Calculated properties

amorphous InGaZnO4, O atom (bonded to 1 In, 1 Ga and 1 Zn; 3.56 Å from the defect) at an O vacancy (charge +2; the missing O was bonded to 1 Ga and 2 Zn; nearest metals Zn at 2.3 Å, Zn at 3.0 Å, Ga at 3.4 Å, Zn at 3.5 Å and Ga at 3.6 Å)
functional: r2SCAN
remark: not checked against measurements; a learned potential made the glass; includes a lasting rearrangement of the glass; without the cell's charged background, about 0.2 eV higher per unit of positive charge; with the core hole its sign may differ
initial-state ΔBE(O 1s) vs. the O mean in the defect-free film: -0.02 eV
change in the atom's initial-state O 1s binding energy on introducing the defect: -0.04 eV